crystal; space group; functional; volume per atom [Å3/atom]
MgBiTe2I; C2/m, monoclinic; r2SCAN; 34.1
TiLuNa3O5; C2, monoclinic; HSE06; 12.1